1. ordered Zr0.5Ti0.5Ta2Si6 (P2): LAK calculated bandgap 0.00 eV
2. HfSnSe4 (P-3m1), with the lattice vectors of HfTiSe4: PBE+D3(BJ) calculated bandgap 0.00 eV